InP [F-43m], ordered alloy with Sc on 1 of 8 In sites, neutral In7ScP8 cell of symmetry F-43m; r2SCAN (remark: good to about 1 Å³); volume change per Sc atom (from the pure host): 1.1 Å³